compound & space group & case & functional & remark & result \\
\hline
Al5InGa2Sb2As6 & Pm, #6 & +2% uniaxial strain parallel to [010] & DFT-PBEsol & - & length of lattice vector a 5.770 Å; lattice constant b 4.223 Å; cell parameter along the c axis 16.55 Å; ρ 4.457 g cm⁻³; mean nearest-neighbour distance 2.495 Å; shortest In nearest-neighbour distance 2.612 Å \\
WVS2Se2 & P3m1, #156 & keeping the WMoS2Se2 lattice & rev-vdW-DF2 & - & net magnetic moment μ 0.1 μB per atom \\
BaSrZr2O6 & P4/mmm, #123 & - & LDA+U & - & volume per atom 14 Å3/atom \\
In2Ga2PSbAs2 & C2, #5 & - & DFT-PBEsol & doubtful: so small a gap may close between the k-points & computed E_gap 0.0 eV \\
W2ZrS6 & P3m1, #156 & under biaxial strain of -1% in the (0001) plane & DFT (LDA) & doubtful & near-Fermi-level density of states (DOS, window half-width ≈ 0.2 eV) 0.128 states/eV per atom \\
rhombohedral perovskite potassium niobium oxide & - & - & DFT-HSE06 & - & computed E_gap 3.7 eV \\
wurtzite indium bismuthide & - & - & DFT-PBE & - & ρ 6.695 g cm⁻³; mean nearest-neighbour distance 2.962 Å; length of lattice vector a 4.838 Å; cell parameter along the c axis 7.925 Å; Bi-site bond length averaged over the 4 nearest neighbours 2.966 Å \\
Cs4SnGeBr12 & R-3m & - & PBE+D3 & - & computed E_gap 1.0 eV \\
LaAlSi & I41md, #109 & - & DFT-PBE & - & volume per atom 23 Å3/atom \\
La3LuO6 & P3m1 & - & DFT-PBE & - & formation enthalpy -3.4 eV per atom \\
hafnium titanate & I-4m2, #119 & under +2.25% shear between [110] and [001] & GW (G0W0@PBE) & doubtful: the cells may differ in a second way, such as a distortion that only some of them made, so their differences needn't come from the stated change & computed direct band gap 4.604 eV \\
Tl2ClI & Amm2, #38 & - & rev-vdW-DF2 & - & volume per atom 35 Å3/atom \\
CaZrCd4Sb4 & P2/m & - & DFT-PBEsol & - & volume per atom 26 Å3/atom \\
YHF & F-43m & at 8 GPa & optB86b-vdW & - & volume per atom 12 Å3/atom \\
Hf3CN2 & C2/m & -3% biaxial strain in the (001) plane & AM05 & - & near-Fermi-level density of states (DOS, window half-width ≈ 0.4 eV) 0.236 states/eV per atom; elastic strain energy 45.33 meV/atom; mean in-plane stress σ∥ (positive = tensile) -22.19 GPa \\
YAl3N4 & Cmmm, #65 & under biaxial strain of +3% in the (001) plane & DFT-PBE & without LO-TO splitting & ω_max(Γ) 681 cm-1 \\